DFT results

Crystal  Space group  Functional  Remark  E_f [eV/atom]
Ta3NbC4  P2/c  PBEsol  -  -0.69
Ba2RuNbO6 (barium ruthenium niobium oxide)  P4/mmm  PBEsol  doubtful: it includes the strain energy of another functional's geometry  -2.46